Calculated properties

Compound, Symmetry, Case, Method, DOS within ~0.4 eV of EF [states/eV per atom]
tetragonal ScAuCd, No. 123, -, LAK, 0.453
TiVB2, P21/m, 4 + 4 superlattice, SCAN+rVV10, 0.431
monoclinic Zr6Ga2CN, No. 12, 1 + 1 superlattice, DFT-PBEsol, 0.641
rhombohedral Rh2AlGa, No. 166, 4 + 4 superlattice, DFT (r2SCAN), 0.375